Simulation summary

According to r2SCAN, V6IrGa (space group Pm-3) has a reflectivity for light of wavelength 450 nm of 61 %, a reflectivity for light of wavelength 550 nm of 64 %, a reflectivity for light of wavelength 633 nm of 64 % and a reflectivity for light of wavelength 650 nm of 64 %.
According to r2SCAN, HfNbB4 (space group Immm) has a reflectivity for light of wavelength 450 nm of 43 %, a reflectivity for light of wavelength 550 nm of 52 %, a reflectivity for light of wavelength 633 nm of 59 % and a reflectivity for light of wavelength 650 nm of 61 %.